First-principles data

We ran DFT-PBEsol on cubic BST50 (BaSrTi$_2$O$_6$) (#225) (at the lattice parameters of BaSrZr$_2$O$_6$) and found that its avg. NN distance r$_{NN}$ is 2.251 Å and its ⟨d$_{NN}$⟩ (Ti site, 6-fold coordination) is 2.079 Å.